Relaxed structures from a DFT study of an adlayer of Cp on Si-terminated Mo5Si3(110)

They can include metastable forms and reference structures, such as a clean host or a free molecule. Learned potentials proposed many of the starting structures, and made any amorphous part.

A slab (C15H15Mo50Si40), relaxed in rev-vdW-DF2 with the first 35 atoms held:
120
Lattice="14.0363 0 0 -6.6495 11.9353 0 0 0 25" pbc="T T F"
Si 1.071 0.597 6
Si 3.213 1.79 6
Si 5.356 2.984 6
Si 7.498 4.177 6
Si 9.64 5.371 6
Si -2.254 6.564 6
Si -0.111 7.758 6
Si 2.031 8.951 6
Si 4.173 10.145 6
Si 6.316 11.339 6
Mo 5.286 0.589 7.01
Mo 10.893 0.604 7.01
Mo 1.141 2.991 7.01
Mo 9.571 2.977 7.01
Mo -0.181 5.364 7.01
Mo 5.425 5.378 7.01
Mo -4.326 7.765 7.01
Mo 4.104 7.751 7.01
Mo -5.648 10.138 7.01
Mo -0.042 10.152 7.01
Si 8.089 0.597 7.129
Si -1.662 2.984 7.129
Si 2.622 5.371 7.129
Si 6.907 7.758 7.129
Si -2.845 10.145 7.129
Mo 2.634 0.311 8.058
Mo -0.491 0.882 8.058
Mo 6.918 2.699 8.058
Mo 3.793 3.269 8.058
Mo -2.833 5.086 8.058
Mo 8.078 5.656 8.058
Mo 1.451 7.473 8.058
Mo -1.674 8.043 8.058
Mo 5.736 9.86 8.058
Mo 2.611 10.43 8.058
Mo 7.023 0.02 9.408
Mo 9.144 1.175 9.406
Si 4.831 1.412 9.372
Si 1.578 2.171 9.381
Mo 11.319 2.384 9.408
Mo -0.617 3.579 9.413
Si 9.121 3.784 9.389
Si 5.897 4.575 9.376
Mo 1.562 4.792 9.419
Mo 3.671 5.966 9.42
Si -0.638 6.195 9.383
Si -3.855 6.94 9.385
Mo 5.85 7.184 9.422
Mo 7.969 8.335 9.426
Si 3.649 8.581 9.39
Si 0.408 9.349 9.39
Mo -3.894 9.552 9.409
Mo -1.792 10.74 9.412
Si -6.097 10.942 9.389
Si 4.713 11.708 9.378
Mo 3.762 3.312 10.726
Mo 2.65 0.28 10.776
Mo -0.488 0.908 10.808
Mo 6.933 2.678 10.774
Mo 11.214 5.031 10.788
Mo 8.062 5.687 10.81
Mo 1.467 7.457 10.815
Mo -1.686 8.084 10.78
Mo 5.774 9.818 10.792
Mo 2.579 10.469 10.777
Mo 5.276 0.605 11.701
Mo 10.831 0.611 11.674
Mo 1.139 3.049 11.714
Mo -0.197 5.295 11.695
Mo 5.341 5.406 11.692
Mo 4.134 7.729 11.719
Mo -4.321 7.805 11.699
Si 8.069 0.611 11.777
Mo 9.584 2.944 11.769
Si 12.369 2.959 11.79
Si 2.597 5.381 11.842
Si 6.907 7.751 11.833
Mo -5.613 10.1 11.773
Si -2.826 10.159 11.779
Mo -0.065 10.205 11.772
Si 1.126 0.689 12.81
Si 3.212 1.851 12.756
Si 5.297 3.011 12.76
Si 7.373 4.229 12.782
Si 9.666 5.462 12.815
Si -2.265 6.569 12.762
Si -0.129 7.648 12.789
Si 2.118 8.954 12.817
Si 4.169 10.149 12.761
Si 6.212 11.4 12.787
C 9.879 3.109 14.14
C 0.203 10.376 14.144
C -5.334 10.258 14.157
H 10.947 2.921 14.293
H -4.271 10.043 14.301
H 0.583 11.391 14.298
C 9.414 4.542 14.472
C 1.194 9.242 14.47
C -5.771 11.702 14.47
C 7.904 4.301 14.665
C 0.216 8.069 14.672
C 6.752 11.493 14.672
C 8.942 2.238 14.855
C 7.748 9.412 14.872
C -1.025 10.016 14.859
H 9.122 1.175 15.029
H 7.902 8.345 15.049
H -1.843 10.717 15.038
H 12.855 0.371 15.169
C 7.819 2.92 15.213
H 7.339 5.096 15.171
H 0.614 7.178 15.177
C -1.013 8.703 15.219
C 6.639 10.119 15.228
H 1.371 0.191 15.366
H 9.897 4.964 15.375
H 1.812 9.44 15.367
H 6.938 2.508 15.705
H -1.817 8.158 15.713
H 5.75 9.726 15.719

A slab (C15H15Mo50Si40), relaxed in rev-vdW-DF2 with the first 35 atoms held:
120
Lattice="14.0363 0 0 -6.6495 11.9353 0 0 0 25" pbc="T T F"
Si 1.071 0.597 6
Si 3.213 1.79 6
Si 5.356 2.984 6
Si 7.498 4.177 6
Si 9.64 5.371 6
Si -2.254 6.564 6
Si -0.111 7.758 6
Si 2.031 8.951 6
Si 4.173 10.145 6
Si 6.316 11.339 6
Mo 5.286 0.589 7.01
Mo 10.893 0.604 7.01
Mo 1.141 2.991 7.01
Mo 9.571 2.977 7.01
Mo -0.181 5.364 7.01
Mo 5.425 5.378 7.01
Mo -4.326 7.765 7.01
Mo 4.104 7.751 7.01
Mo -5.648 10.138 7.01
Mo -0.042 10.152 7.01
Si 8.089 0.597 7.129
Si -1.662 2.984 7.129
Si 2.622 5.371 7.129
Si 6.907 7.758 7.129
Si -2.845 10.145 7.129
Mo 2.634 0.311 8.058
Mo -0.491 0.882 8.058
Mo 6.918 2.699 8.058
Mo 3.793 3.269 8.058
Mo -2.833 5.086 8.058
Mo 8.078 5.656 8.058
Mo 1.451 7.473 8.058
Mo -1.674 8.043 8.058
Mo 5.736 9.86 8.058
Mo 2.611 10.43 8.058
Mo 7.028 0.02 9.418
Mo 9.145 1.172 9.415
Si 4.836 1.414 9.373
Si 1.581 2.175 9.381
Mo 11.32 2.383 9.41
Mo -0.616 3.576 9.416
Si 9.123 3.783 9.391
Si 5.903 4.575 9.376
Mo 1.563 4.793 9.421
Mo 3.674 5.963 9.418
Si -0.645 6.186 9.388
Si -3.86 6.937 9.383
Mo 5.848 7.186 9.418
Mo 7.969 8.335 9.422
Si 3.638 8.578 9.383
Si 0.402 9.346 9.391
Mo -3.895 9.553 9.401
Mo -1.791 10.746 9.402
Si -6.096 10.944 9.388
Si 4.708 11.706 9.379
Mo 3.765 3.312 10.727
Mo 2.647 0.286 10.773
Mo -0.487 0.912 10.808
Mo 6.938 2.672 10.779
Mo 11.221 5.033 10.791
Mo 8.066 5.686 10.809
Mo 1.453 7.447 10.814
Mo -1.693 8.082 10.778
Mo 5.779 9.823 10.786
Mo 2.573 10.464 10.776
Mo 5.276 0.603 11.701
Mo 10.836 0.61 11.674
Mo 1.141 3.061 11.717
Mo -0.178 5.304 11.717
Mo 5.354 5.399 11.69
Mo 4.155 7.737 11.695
Mo -4.32 7.814 11.696
Si -2.836 10.164 11.747
Si 8.066 0.598 11.814
Mo 9.589 2.948 11.773
Si 12.373 2.962 11.793
Si 2.615 5.389 11.842
Si 6.914 7.753 11.829
Mo -5.611 10.101 11.769
Mo -0.079 10.194 11.773
Si 1.12 0.699 12.809
Si 3.216 1.849 12.757
Si 5.3 3.013 12.762
Si 7.383 4.221 12.787
Si 9.667 5.468 12.812
Si -2.259 6.569 12.76
Si -0.153 7.668 12.813
Si 2.124 8.917 12.79
Si 4.17 10.153 12.757
Si 6.213 11.398 12.785
C 9.906 3.139 14.145
C -0.387 10.014 14.146
C -5.322 10.274 14.15
H 10.977 2.964 14.288
H -4.256 10.073 14.293
H -1.455 10.202 14.29
C 9.424 4.565 14.476
C 0.082 8.585 14.473
C -5.773 11.712 14.468
C 7.917 4.305 14.671
C 1.59 8.83 14.674
C 6.752 11.484 14.669
C 8.984 2.256 14.863
C 7.772 9.414 14.865
C 0.542 10.888 14.864
H 7.004 0.015 15.033
H 9.179 1.195 15.029
H 7.94 8.35 15.039
H 12.846 0.354 15.17
C 7.854 2.925 15.223
H 7.343 5.093 15.177
H 2.155 8.034 15.177
C 6.655 10.108 15.222
C 1.666 10.21 15.226
H 1.364 0.203 15.366
H 9.903 4.996 15.376
H -0.404 8.153 15.369
H 6.978 2.505 15.719
H 5.77 9.702 15.711
H 2.544 10.623 15.723

A slab (C15H15Mo50Si40), relaxed in rev-vdW-DF2 with the first 35 atoms held:
120
Lattice="14.0363 0 0 -6.6495 11.9353 0 0 0 25" pbc="T T F"
Si 1.071 0.597 6
Si 3.213 1.79 6
Si 5.356 2.984 6
Si 7.498 4.177 6
Si 9.64 5.371 6
Si -2.254 6.564 6
Si -0.111 7.758 6
Si 2.031 8.951 6
Si 4.173 10.145 6
Si 6.316 11.339 6
Mo 5.286 0.589 7.01
Mo 10.893 0.604 7.01
Mo 1.141 2.991 7.01
Mo 9.571 2.977 7.01
Mo -0.181 5.364 7.01
Mo 5.425 5.378 7.01
Mo -4.326 7.765 7.01
Mo 4.104 7.751 7.01
Mo -5.648 10.138 7.01
Mo -0.042 10.152 7.01
Si 8.089 0.597 7.129
Si -1.662 2.984 7.129
Si 2.622 5.371 7.129
Si 6.907 7.758 7.129
Si -2.845 10.145 7.129
Mo 2.634 0.311 8.058
Mo -0.491 0.882 8.058
Mo 6.918 2.699 8.058
Mo 3.793 3.269 8.058
Mo -2.833 5.086 8.058
Mo 8.078 5.656 8.058
Mo 1.451 7.473 8.058
Mo -1.674 8.043 8.058
Mo 5.736 9.86 8.058
Mo 2.611 10.43 8.058
Mo 7.027 0.015 9.406
Mo 9.145 1.19 9.409
Si 4.841 1.415 9.395
Si 1.614 2.188 9.381
Mo 11.314 2.41 9.409
Mo -0.613 3.579 9.413
Si 9.098 3.786 9.396
Si 5.892 4.543 9.394
Mo 1.559 4.798 9.423
Mo 3.676 5.95 9.421
Si -0.638 6.18 9.383
Si 10.142 6.938 9.38
Mo 5.856 7.168 9.412
Mo 7.957 8.359 9.416
Si 3.656 8.559 9.39
Si 0.44 9.344 9.371
Mo -3.903 9.568 9.41
Mo -1.796 10.74 9.408
Si -6.096 10.961 9.382
Si 4.688 11.716 9.377
Mo 13.51 0.917 10.726
Mo -1.69 8.088 10.721
Mo 2.646 0.297 10.792
Mo 6.945 2.645 10.837
Mo 3.773 3.311 10.811
Mo 11.207 5.062 10.791
Mo 8.056 5.687 10.809
Mo 1.48 7.441 10.787
Mo 5.754 9.823 10.788
Mo 2.61 10.46 10.804
Mo 10.904 0.665 11.694
Mo 1.042 3.035 11.691
Mo -0.197 5.375 11.727
Mo 5.384 5.449 11.701
Mo -4.312 7.87 11.69
Mo -5.648 10.153 11.724
Mo -0.119 10.162 11.669
Mo 5.286 0.559 11.774
Si 8.085 0.581 11.759
Mo 9.6 2.945 11.774
Si 12.358 3.006 11.824
Si 2.585 5.366 11.832
Mo 4.139 7.708 11.773
Si 6.94 7.781 11.798
Si -2.862 10.169 11.823
Si 0.994 0.647 12.762
Si 3.058 1.863 12.789
Si 5.338 3.096 12.809
Si 7.41 4.25 12.809
Si 9.662 5.537 12.786
Si -2.257 6.654 12.757
Si -0.164 7.793 12.763
Si 1.91 9.018 12.777
Si 4.209 10.258 12.81
Si 6.312 11.4 12.763
C 5.569 0.735 14.14
C 9.297 2.806 14.142
C 4.421 7.913 14.157
H 6.636 0.538 14.285
H 8.902 1.795 14.287
H 5.489 7.725 14.301
C 5.111 2.168 14.471
C 8.321 3.952 14.469
C 3.955 9.347 14.471
C 3.599 1.932 14.668
C 9.317 5.112 14.665
C 2.444 9.107 14.662
C 10.527 3.146 14.862
C 3.482 7.047 14.869
C -2.016 11.803 14.861
H 11.339 2.437 15.035
H 3.656 5.983 15.043
H -1.842 10.738 15.031
C 3.514 0.553 15.22
H 3.039 2.73 15.173
C 10.535 4.459 15.219
H 8.933 6.009 15.17
C 2.358 7.731 15.219
H 1.879 9.907 15.161
H 5.591 2.585 15.378
H 7.714 3.765 15.376
H 4.431 9.776 15.373
H 2.631 0.142 15.711
H -2.687 4.994 15.707
H 1.473 7.32 15.704

A slab (C20H20Mo50Si40), relaxed in rev-vdW-DF2 with the first 35 atoms held:
130
Lattice="14.0363 0 0 -6.6495 11.9353 0 0 0 25" pbc="T T F"
Si 1.071 0.597 6
Si 3.213 1.79 6
Si 5.356 2.984 6
Si 7.498 4.177 6
Si 9.64 5.371 6
Si -2.254 6.564 6
Si -0.111 7.758 6
Si 2.031 8.951 6
Si 4.173 10.145 6
Si 6.316 11.339 6
Mo 5.286 0.589 7.01
Mo 10.893 0.604 7.01
Mo 1.141 2.991 7.01
Mo 9.571 2.977 7.01
Mo -0.181 5.364 7.01
Mo 5.425 5.378 7.01
Mo -4.326 7.765 7.01
Mo 4.104 7.751 7.01
Mo -5.648 10.138 7.01
Mo -0.042 10.152 7.01
Si 8.089 0.597 7.129
Si -1.662 2.984 7.129
Si 2.622 5.371 7.129
Si 6.907 7.758 7.129
Si -2.845 10.145 7.129
Mo 2.634 0.311 8.058
Mo -0.491 0.882 8.058
Mo 6.918 2.699 8.058
Mo 3.793 3.269 8.058
Mo -2.833 5.086 8.058
Mo 8.078 5.656 8.058
Mo 1.451 7.473 8.058
Mo -1.674 8.043 8.058
Mo 5.736 9.86 8.058
Mo 2.611 10.43 8.058
Mo 7.031 0.019 9.406
Mo 9.153 1.174 9.411
Si 4.83 1.426 9.383
Si 1.599 2.192 9.391
Mo 11.32 2.384 9.41
Mo -0.612 3.572 9.405
Si 9.123 3.782 9.39
Si 5.887 4.558 9.396
Mo 1.546 4.796 9.389
Mo 3.683 5.955 9.438
Si -0.634 6.206 9.378
Si -3.862 6.942 9.386
Mo 5.845 7.163 9.429
Mo 7.972 8.338 9.393
Si 3.636 8.552 9.399
Si 0.411 9.342 9.39
Mo -3.89 9.553 9.415
Mo -1.79 10.74 9.424
Si -6.095 10.957 9.375
Si 4.705 11.716 9.375
Mo 5.724 9.802 10.748
Mo 2.652 0.28 10.805
Mo -0.5 0.905 10.778
Mo 6.939 2.667 10.782
Mo 3.776 3.314 10.794
Mo 11.215 5.041 10.775
Mo 8.064 5.665 10.818
Mo 1.499 7.483 10.835
Mo -1.686 8.097 10.791
Mo 2.594 10.457 10.777
Mo 5.319 0.568 11.695
Mo 10.898 0.598 11.7
Mo -0.218 5.318 11.668
Si 2.525 5.335 11.73
Mo -4.325 7.795 11.712
Si 6.974 7.77 11.746
Mo 8.378 10.06 11.682
Si 8.114 0.609 11.77
Mo 9.609 2.934 11.771
Si -1.654 2.968 11.779
Mo 1.117 2.998 11.775
Mo 5.351 5.404 11.813
Si -2.858 10.143 11.827
Mo -0.06 10.206 11.765
Mo 4.171 7.717 11.858
Si 1.053 0.455 12.784
Si 3.294 1.768 12.813
Si 5.365 2.933 12.774
Si 7.413 4.195 12.794
Si 9.684 5.442 12.822
Si -2.253 6.557 12.764
Si -0.122 7.646 12.795
Si 2.132 8.971 12.842
Si 4.207 10.16 12.776
Si 6.314 11.266 12.759
H 5.233 5.635 13.793
C 4.75 6.69 13.835
C 1.379 3.136 14.149
C 9.916 3.084 14.147
C 0.174 10.421 14.133
H 10.984 2.89 14.291
H 1.755 4.15 14.304
H 0.55 11.437 14.287
H 2.655 5.984 14.387
H 6.652 7.838 14.376
C 2.381 2.012 14.479
C 9.451 4.514 14.481
C 1.167 9.291 14.466
C 3.506 6.616 14.635
C 5.624 7.583 14.633
C 1.405 0.835 14.67
C 7.94 4.271 14.681
C 0.194 8.113 14.676
C -1.058 10.057 14.834
C 8.982 2.209 14.863
C 0.155 2.774 14.871
H 9.167 1.147 15.036
H -0.666 3.471 15.05
H -1.884 10.753 15
C 0.175 1.461 15.229
C 7.861 2.889 15.227
H 7.381 5.067 15.193
H 0.59 7.239 15.209
C -1.046 8.746 15.199
H -4.847 11.871 15.16
H 2.992 2.213 15.381
H 9.935 4.939 15.383
H 1.778 9.499 15.366
H 13.413 0.911 15.727
H 6.982 2.476 15.722
C 4.94 8.011 15.743
H -1.857 8.2 15.68
C 3.636 7.407 15.75
H 2.872 7.567 16.51
H 5.316 8.711 16.49

A slab (C20H20Mo50Si40), relaxed in rev-vdW-DF2 with the first 35 atoms held:
130
Lattice="14.0363 0 0 -6.6495 11.9353 0 0 0 25" pbc="T T F"
Si 1.071 0.597 6
Si 3.213 1.79 6
Si 5.356 2.984 6
Si 7.498 4.177 6
Si 9.64 5.371 6
Si -2.254 6.564 6
Si -0.111 7.758 6
Si 2.031 8.951 6
Si 4.173 10.145 6
Si 6.316 11.339 6
Mo 5.286 0.589 7.01
Mo 10.893 0.604 7.01
Mo 1.141 2.991 7.01
Mo 9.571 2.977 7.01
Mo -0.181 5.364 7.01
Mo 5.425 5.378 7.01
Mo -4.326 7.765 7.01
Mo 4.104 7.751 7.01
Mo -5.648 10.138 7.01
Mo -0.042 10.152 7.01
Si 8.089 0.597 7.129
Si -1.662 2.984 7.129
Si 2.622 5.371 7.129
Si 6.907 7.758 7.129
Si -2.845 10.145 7.129
Mo 2.634 0.311 8.058
Mo -0.491 0.882 8.058
Mo 6.918 2.699 8.058
Mo 3.793 3.269 8.058
Mo -2.833 5.086 8.058
Mo 8.078 5.656 8.058
Mo 1.451 7.473 8.058
Mo -1.674 8.043 8.058
Mo 5.736 9.86 8.058
Mo 2.611 10.43 8.058
Mo 7.027 0.019 9.42
Mo 9.142 1.178 9.414
Si 4.829 1.409 9.37
Si 1.564 2.17 9.387
Mo 11.316 2.379 9.389
Mo -0.613 3.588 9.436
Si 9.143 3.791 9.395
Si 5.902 4.576 9.371
Mo 1.551 4.794 9.435
Mo 3.678 5.968 9.393
Si -0.645 6.188 9.408
Si -3.85 6.935 9.386
Mo 5.846 7.191 9.406
Mo 7.976 8.336 9.411
Si 3.622 8.572 9.383
Si 0.406 9.342 9.392
Mo -3.896 9.557 9.405
Mo -1.791 10.743 9.408
Si 7.932 10.944 9.39
Si 4.699 11.706 9.383
Mo 3.756 3.296 10.722
Mo 2.639 0.288 10.771
Mo -0.491 0.913 10.817
Mo 6.942 2.673 10.774
Mo -2.793 5.053 10.819
Mo 8.072 5.685 10.802
Mo 1.424 7.447 10.84
Mo -1.696 8.082 10.788
Mo 5.772 9.824 10.787
Mo 2.578 10.467 10.779
Mo 5.29 0.605 11.694
Mo 10.852 0.608 11.691
Si 12.3 2.927 11.727
Mo 5.363 5.404 11.676
Mo -4.326 7.814 11.695
Mo 4.153 7.75 11.693
Si 8.083 0.602 11.814
Mo 9.565 2.947 11.786
Mo 1.187 3.098 11.812
Si 2.687 5.429 11.759
Si 6.907 7.742 11.791
Mo 8.406 10.097 11.769
Si -2.856 10.163 11.767
Mo -0.085 10.203 11.768
Mo -0.17 5.306 11.856
Si 5.3 3.027 12.746
Si 1.105 0.703 12.783
Si 3.262 1.806 12.765
Si 7.376 4.237 12.78
Si 9.667 5.465 12.821
Si -2.281 6.597 12.786
Si -0.174 7.694 12.846
Si 2.116 8.934 12.802
Si 4.174 10.158 12.766
Si 6.226 11.368 12.819
H 1.181 3.353 13.777
C 0.456 4.259 13.826
C 8.088 9.932 14.144
C -0.428 10.093 14.128
C 9.778 3.121 14.164
H 10.831 2.88 14.301
H 7.671 8.93 14.288
H -1.496 10.283 14.277
H -1.375 3.054 14.392
H 2.068 5.777 14.377
C 9.377 4.572 14.485
C 0.044 8.669 14.472
C 7.134 11.095 14.48
C -0.718 3.885 14.637
C 1.106 5.327 14.623
C 0.768 0.302 14.671
C 7.86 4.382 14.672
C 1.552 8.914 14.683
C 0.5 10.976 14.836
C 8.823 2.292 14.898
C -4.708 10.246 14.859
H 6.954 0.101 15
H -3.913 9.517 15.033
H 8.976 1.228 15.081
H 7.305 5.208 15.136
H 0.404 1.203 15.184
H 2.104 8.134 15.224
C 1.626 10.305 15.206
C -4.674 11.559 15.218
C 7.727 3.018 15.252
H 9.873 4.983 15.386
H -0.449 8.249 15.37
H 6.524 10.918 15.387
H 2.798 0.142 15.71
C -0.783 4.686 15.749
C 0.35 5.571 15.745
H 2.504 10.725 15.698
H 6.837 2.653 15.765
H -1.562 4.661 16.51
H 0.566 6.318 16.509

A slab (C20H20Mo50Si40), relaxed in rev-vdW-DF2 with the first 35 atoms held:
130
Lattice="14.0363 0 0 -6.6495 11.9353 0 0 0 25" pbc="T T F"
Si 1.071 0.597 6
Si 3.213 1.79 6
Si 5.356 2.984 6
Si 7.498 4.177 6
Si 9.64 5.371 6
Si -2.254 6.564 6
Si -0.111 7.758 6
Si 2.031 8.951 6
Si 4.173 10.145 6
Si 6.316 11.339 6
Mo 5.286 0.589 7.01
Mo 10.893 0.604 7.01
Mo 1.141 2.991 7.01
Mo 9.571 2.977 7.01
Mo -0.181 5.364 7.01
Mo 5.425 5.378 7.01
Mo -4.326 7.765 7.01
Mo 4.104 7.751 7.01
Mo -5.648 10.138 7.01
Mo -0.042 10.152 7.01
Si 8.089 0.597 7.129
Si -1.662 2.984 7.129
Si 2.622 5.371 7.129
Si 6.907 7.758 7.129
Si -2.845 10.145 7.129
Mo 2.634 0.311 8.058
Mo -0.491 0.882 8.058
Mo 6.918 2.699 8.058
Mo 3.793 3.269 8.058
Mo -2.833 5.086 8.058
Mo 8.078 5.656 8.058
Mo 1.451 7.473 8.058
Mo -1.674 8.043 8.058
Mo 5.736 9.86 8.058
Mo 2.611 10.43 8.058
Mo 7.031 0.018 9.399
Mo 9.159 1.173 9.402
Si 4.824 1.422 9.382
Si 1.598 2.193 9.393
Mo 11.322 2.389 9.421
Mo -0.614 3.574 9.414
Si 9.117 3.777 9.39
Si 5.875 4.555 9.399
Mo 1.547 4.795 9.392
Mo 3.682 5.956 9.442
Si -0.636 6.204 9.378
Si 10.167 6.934 9.38
Mo 5.845 7.163 9.434
Mo 7.971 8.341 9.391
Si 3.64 8.553 9.398
Si 0.413 9.342 9.388
Mo -3.89 9.551 9.412
Mo -1.789 10.739 9.421
Si -6.093 10.962 9.376
Si 4.709 11.718 9.376
Mo 5.726 9.804 10.749
Mo 2.652 0.283 10.805
Mo -0.504 0.912 10.783
Mo 6.933 2.662 10.781
Mo 3.783 3.317 10.798
Mo 11.209 5.038 10.773
Mo 8.048 5.658 10.813
Mo 1.503 7.482 10.835
Mo -1.68 8.097 10.785
Mo 2.596 10.452 10.774
Mo 5.327 0.564 11.692
Si 8.113 0.598 11.74
Mo 10.898 0.599 11.7
Mo -0.216 5.321 11.669
Si 2.531 5.337 11.734
Mo -4.307 7.808 11.687
Si 6.989 7.777 11.748
Mo 8.379 10.075 11.681
Mo 9.593 2.93 11.772
Mo 1.123 2.998 11.78
Si 12.37 2.971 11.819
Mo 5.37 5.412 11.842
Si -2.854 10.147 11.824
Mo -0.059 10.205 11.762
Mo 4.18 7.717 11.86
Si 1.049 0.469 12.79
Si 3.3 1.762 12.81
Si 5.367 2.936 12.776
Si 7.414 4.167 12.812
Si 9.658 5.466 12.791
Si -2.249 6.556 12.761
Si -0.12 7.645 12.792
Si 2.136 8.967 12.841
Si 4.208 10.165 12.778
Si 6.318 11.266 12.762
H 5.244 5.652 13.817
C 4.762 6.71 13.843
C 0.175 10.412 14.13
C 9.272 2.752 14.152
C 1.43 3.144 14.156
H 8.871 1.744 14.293
H 1.827 4.152 14.301
H 0.55 11.429 14.285
H 2.662 6.022 14.401
H 6.672 7.848 14.373
C 2.411 2.002 14.483
C 8.301 3.903 14.48
C 1.169 9.286 14.464
C 3.518 6.649 14.646
C 5.642 7.604 14.633
C 1.414 0.844 14.677
C 9.303 5.058 14.678
C 0.197 8.107 14.673
C -1.057 10.05 14.832
C 0.204 2.809 14.881
C 10.502 3.083 14.873
H 11.305 2.365 15.046
H -1.882 10.745 15
H -0.604 3.522 15.052
C 0.199 1.496 15.241
C 10.515 4.397 15.232
H 8.921 5.956 15.183
H 0.594 7.231 15.204
C -1.043 8.738 15.197
H -4.854 11.873 15.167
H 3.029 2.191 15.383
H 7.682 3.719 15.379
H 1.778 9.497 15.365
H 13.43 0.958 15.742
H -2.708 4.927 15.73
C 4.964 8.043 15.742
H -1.853 8.192 15.68
C 3.655 7.448 15.755
H 2.895 7.618 16.516
H 5.346 8.743 16.484

A slab (C20H20Mo50Si40), relaxed in rev-vdW-DF2 with the first 35 atoms held:
130
Lattice="14.0363 0 0 -6.6495 11.9353 0 0 0 25" pbc="T T F"
Si 1.071 0.597 6
Si 3.213 1.79 6
Si 5.356 2.984 6
Si 7.498 4.177 6
Si 9.64 5.371 6
Si -2.254 6.564 6
Si -0.111 7.758 6
Si 2.031 8.951 6
Si 4.173 10.145 6
Si 6.316 11.339 6
Mo 5.286 0.589 7.01
Mo 10.893 0.604 7.01
Mo 1.141 2.991 7.01
Mo 9.571 2.977 7.01
Mo -0.181 5.364 7.01
Mo 5.425 5.378 7.01
Mo -4.326 7.765 7.01
Mo 4.104 7.751 7.01
Mo -5.648 10.138 7.01
Mo -0.042 10.152 7.01
Si 8.089 0.597 7.129
Si -1.662 2.984 7.129
Si 2.622 5.371 7.129
Si 6.907 7.758 7.129
Si -2.845 10.145 7.129
Mo 2.634 0.311 8.058
Mo -0.491 0.882 8.058
Mo 6.918 2.699 8.058
Mo 3.793 3.269 8.058
Mo -2.833 5.086 8.058
Mo 8.078 5.656 8.058
Mo 1.451 7.473 8.058
Mo -1.674 8.043 8.058
Mo 5.736 9.86 8.058
Mo 2.611 10.43 8.058
Mo 7.027 0.02 9.409
Mo 9.159 1.179 9.445
Si 4.824 1.423 9.374
Si 1.619 2.175 9.38
Mo -0.586 3.566 9.421
Si 9.114 3.769 9.395
Si 5.87 4.572 9.385
Mo 1.581 4.787 9.408
Mo 3.679 5.969 9.413
Si -0.629 6.181 9.374
Si -3.863 6.937 9.374
Mo 5.851 7.184 9.402
Mo 7.972 8.342 9.4
Si 3.641 8.58 9.37
Si 0.403 9.347 9.385
Mo -3.902 9.551 9.395
Mo -1.794 10.74 9.394
Si -6.098 10.956 9.39
Si 4.705 11.71 9.381
Mo 11.348 2.384 9.553
Mo 8.063 5.677 10.745
Mo 2.638 0.28 10.772
Mo -0.507 0.956 10.826
Mo 6.945 2.698 10.812
Mo 3.793 3.321 10.788
Mo 11.226 4.986 10.755
Mo 1.454 7.445 10.805
Mo -1.687 8.06 10.769
Mo 5.76 9.839 10.764
Mo 2.582 10.45 10.775
Mo 5.257 0.551 11.672
Mo 1.185 3.055 11.701
Mo -0.137 5.33 11.696
Mo 4.157 7.736 11.664
Mo -4.301 7.771 11.683
Si -2.845 10.137 11.738
Mo 10.762 0.522 11.767
Si 8.002 0.557 11.796
Si 2.646 5.391 11.818
Mo 5.425 5.426 11.765
Si 6.944 7.775 11.754
Mo -5.602 10.113 11.759
Mo -0.08 10.164 11.765
Mo 9.522 2.93 11.872
Si -1.477 3.09 12.019
Si 9.672 5.42 12.723
Si -2.238 6.482 12.742
Si 1.099 0.696 12.825
Si 3.223 1.774 12.77
Si 5.347 2.882 12.793
Si 7.568 4.228 12.819
Si -0.162 7.668 12.812
Si 2.111 8.898 12.777
Si 4.196 10.06 12.776
Si 6.244 11.356 12.754
C 10.677 1.915 13.591
H 10.663 0.776 13.752
C 11.968 2.656 13.877
C 5.687 5.626 14.14
C -0.372 10.019 14.147
C -5.276 10.259 14.111
H 12.807 2.035 14.225
C 9.614 2.619 14.265
H 6.069 6.641 14.285
H -4.204 10.103 14.272
H -1.438 10.223 14.291
C 6.675 4.491 14.484
C 0.078 8.582 14.475
C -5.789 11.669 14.473
H 8.687 2.131 14.57
C 5.688 3.318 14.677
C 1.59 8.809 14.668
C 6.74 11.369 14.655
C 11.582 3.721 14.822
C 4.455 5.272 14.85
C 7.851 9.339 14.804
C 0.57 10.878 14.868
H 7.044 0.005 15.049
C 10.235 3.701 15.034
H 3.631 5.97 15.013
H 8.072 8.281 14.961
H 12.807 0.18 15.211
H 6.075 2.432 15.2
C 4.46 3.961 15.217
H 2.147 8.006 15.17
C 6.703 9.971 15.167
C 1.687 10.186 15.225
H -1.751 4.433 15.254
H 1.325 0.149 15.389
H 7.27 4.691 15.397
H -0.408 8.159 15.375
H 5.834 9.516 15.643
H 3.645 3.42 15.698
H 9.686 4.365 15.702
H 2.571 10.59 15.719
